Computed values

Crystal  Symmetry  Theory  Result
Ce3Cs4LaSe8  R-3m, rhombohedral  r²SCAN+rVV10  magnetization 0.021 T
PbCeTeO6  P-31c  r²SCAN with spin–orbit coupling  r2SCAN+SOC band gap 1.41 eV